Calculated properties

[DFT (PBEsol)] CoAl3 [Pm-3m], -2.4% uniaxial strain along [111] (remark: doubtful): mean Fermi speed = 5.502 10⁵ m/s
[r2SCAN+D3(BJ)] Bi3La [#221] (remark: doubtful): mean Fermi speed = 8.717 10⁵ m/s
[DFT (PBE)] AsBiGaIn [#156]: mean Fermi speed = 3.218 10⁵ m/s
[DFT (PBEsol)] La3Sc [#44], under uniaxial strain of -2.4% in the [010] direction: mean Fermi speed = 2.182 10⁵ m/s, energy relative to the unstrained structure = 2.982 meV/atom, uniaxial stress (tension positive) = -1.200 GPa